## monoclinic FeAs4 [#15]
PET-OMat-S (machine-learned potential) results
atomic volume: 18.5 A^3/atom